DFT results

[HSE06] Sb2SrZn in Pnma, crystal structure from r²SCAN, cell edges b, c, a in order of increasing length (remark: without dispersion, so weakly bound layers or chains may lie too far apart; its Fermi surface is small, so slight doping could change this greatly): specific Sharvin conductance, (111) plane = 0.0187 ×10¹⁵ S/m²